Simulation summary

Ta5NbN6 (R3) (at 6 GPa) was studied in PBE, where its density of states within about 0.4 eV of the Fermi energy equals 0.247 states/eV per atom. Within PET-OMAD-S+D3(BJ) (machine-learned potential), Cu2InAlO4 (P-3m1, no. 164) (biaxial ε_∥ = -1%, (10-10) plane) (remark: without LO-TO splitting) is found to have a top zone-centre optical mode of 783 cm⁻¹. Within PBE+D3(BJ), In4SnSiO10 (Amm2, no. 38) (remark: doubtful: it includes the strain energy of another functional's geometry) is found to have a formation energy of -1.74 eV per atom. Within PBEsol, Sc3In2N5 (R-3m, no. 166) is found to have a conduction-band effective mass of 0.59 m_e. Within PBE+D3(BJ), Zr2S3Te (P3m1, no. 156) is found to have a density of states within about 0.2 eV of the Fermi energy of 0.499 states/eV per atom. Within PBEsol, zinc-blende GaSb (F-43m) (+2% biaxial strain in the (001) plane, other dimensions held) is found to have an E_strain of 7.034 meV atom⁻¹ and an average in-plane stress (σ_xx + σ_yy)/2 (tensile > 0) of 2.114 GPa. PbSnO2 (Pma2) (+1% biaxial strain in the (001) plane) was studied in rev-vdW-DF2, where its unit-cell edge length a equals 4.660 Å, its lattice parameter b equals 5.619 Å, its lattice parameter c equals 5.830 Å, its mass per unit volume equals 7.787 g/cm3, its average nearest-neighbour interatomic distance equals 2.167 Å and its shortest Sn–neighbor distance in the first coordination shell equals 2.112 Å. Within PBE, HfZr2TiO8 (P-42m, no. 111) (biaxial ε_∥ = +1.5%, (001) plane) is found to have a unit-cell edge length a of 5.178 Å, a lattice parameter c of 5.034 Å, a mass per unit volume of 6.605 g/cm3, an average nearest-neighbour interatomic distance of 2.002 Å, a shortest Ti–neighbor distance in the first coordination shell of 1.874 Å and a maximum distance from Ti to its first-shell neighbors of 1.874 Å.